According to EAM (force field), NiCuAl (Cm) (remark: doubtful: it relaxed to a cell whose proportions differ from the given one's by over 8%) has a bulk elastic modulus of 70 GPa.